Simulation summary

formula & case & theory & remark & +5/+4 trap level above the valence band edge of amorphous InGa$_{3}$Zn$_{2}$O$_{8}$ [eV] \\
\hline
near-interface C_O plus H in an a-Al$_{2}$O$_{3}$/a-InGa$_{3}$Zn$_{2}$O$_{8}$ stack & 1.0 Å into the a-InGa$_{3}$Zn$_{2}$O$_{8}$ from interface 1 & TASK & one site in one model; a metastable level in HSE06; the glass itself may hold the carrier; the passivant doesn't stay bonded at the defect; a nearby site is lower; a lower state of another sort isn't counted; includes a wider rearrangement of the stack; an unsure charge correction; its depth differs with its charge; the same calculation in HSE06 missed its lab check & 2.37 \\